Simulation summary

| Formula | System | Theory | Remark | Result |
|---|---|---|---|---|
| gaseous 1-isopropylcyclopentadiene (iPrCpH) | C atom (bonded to 3 H and C; one of 2 alike), isolated molecule | r²SCAN ΔSCF on r²SCAN+rVV10 geometries | - | core-level C 1s binding energy (from the vacuum level, calibrated to one measured line) 290.34 eV; core-level C 1s binding-energy shift (relative to C bonded to 4 H in gaseous CH4) -0.50 eV; initial-state part of the C 1s shift (relative to C bonded to 4 H in gaseous CH4) 0.21 eV; final-state (screening) part of the C 1s shift (relative to C bonded to 4 H in gaseous CH4) -0.71 eV |
| bare monoclinic HfO2(001) | C atom (bonded to H and 2 C; one of 5 alike) of intact adsorbed aniline, coverage 0.95 per nm² | r²SCAN ΔSCF on r²SCAN+rVV10 geometries | its lab check passed, but had no case like this; the surface is metastable, as it has a lower form | core-level C 1s binding energy (from the vacuum level of the adsorbate-free surface, calibrated to one measured line) 290.32 eV |
| (101) surface of α-cristobalite SiO2 with a single-silanol density of 4.9 nm⁻² | C atom (in C9H27N3Sn; bonded to 3 H and C; one of 2 alike) of reacted Sn(iPr)(NMe2)3 (turned into C9H27N3Sn (with H2 from the slab, on O)), coverage 0.61 per nm² | r²SCAN ΔSCF on r²SCAN+rVV10 geometries | its lab check passed, but had no case like this; other products may be lower | core-level C 1s binding energy (from the vacuum level of the adsorbate-free surface, calibrated to one measured line) 290.43 eV |
| Ru(0001), with a quarter layer of O in hcp hollows (2×2) | C atom (bonded to H, 2 C and Ru; one of 5 alike) of intact adsorbed RuCpEt(CO)2, coverage 0.99 per nm² | r²SCAN ΔSCF on r²SCAN+rVV10 geometries | its lab check passed, but had no case like this; at best metastable, as a reacted form is lower | core-level C 1s binding energy (from the Fermi level, calibrated to one measured line) 284.72 eV |
| gaseous diethoxy(methyl)silane (SiHMe(OEt)2) | C atom (bonded to 2 H, O and C; one of 2 alike), isolated molecule | HSE06 ΔSCF on r²SCAN+rVV10 geometries | - | core-level C 1s binding energy (from the vacuum level, calibrated to one measured line) 292.18 eV; core-level C 1s binding-energy shift (relative to C bonded to 4 H in gaseous CH4) 1.34 eV |
| Si(100)-(2×1) with one OH and one H coadsorbed on each dimer in a non-alternating arrangement along the row | C atom (in C9H24HfN3; bonded to 2 H, N and C; one of 3 alike) of the adsorbed product of the step O-H* + Hf(NEtMe)4 → O-Hf(NEtMe)3* + HNEtMe, coverage 0.85 per nm² | HSE06 ΔSCF on r²SCAN+rVV10 geometries | its lab check passed, but had no case like this; the product may have lower forms | core-level C 1s binding energy (from the vacuum level of the adsorbate-free surface, calibrated to one measured line) 290.11 eV |
| gaseous tris(isopropylcyclopentadienyl)lanthanum (La(iPrCp)3) | C atom (bonded to H, 2 C and La; C-C 1.41 Å, C-La 2.83 Å; one of 6 alike), isolated molecule | HSE06 ΔSCF on r²SCAN+rVV10 geometries | its lab check passed, but lacked some of these elements | core-level C 1s binding energy (from the vacuum level, calibrated to one measured line) 289.34 eV; core-level C 1s binding-energy shift (relative to C bonded to 4 H in gaseous CH4) -1.50 eV |
| hydroxylated (0001) surface of α-Al2O3 with a bridging OH density of 15.3 nm⁻² | C atom (in C3H9Al, which has no bond to the surface; bonded to 3 H and Al; one of 3 alike) of the adsorbed product of the step O-SiMe3* + Al2Me6 → O-Al2Me5* + SiMe4 (earlier: SiMe3(NMe2) binds at O-H and loses NMe2 as HNMe2), coverage 0.73 per nm² | HSE06 ΔSCF on r²SCAN+rVV10 geometries | its lab check passed, but had no case like this; the product may have lower forms | core-level C 1s binding energy (from the vacuum level of the adsorbate-free surface, calibrated to one measured line) 287.58 eV |